Calculated properties

* monoclinic Hg$_2$Te$_3$Zn (space group #5), -0.5% uniaxial strain along [100]: r²SCAN+SOC mean atomic volume 30.8 Å3/atom